{"compound": "LaMnFeC2", "space_group": "I-4m2", "method": "DFT-r2SCAN", "nearest-neighbour Fe–C distance [Å]": 1.98, "nearest-neighbour Mn–C distance [Å]": 1.98, "nearest-neighbour La–C distance [Å]": 2.95}